crystal & space group & case & theory & theoretical smallest direct gap [eV] & median energy of the optical transitions [eV] \\
\hline
CS$_{2}$ & Cmce & -1.6% biaxial strain in the (001) plane & CAM-B3LYP & 7.089 & 8.460 \\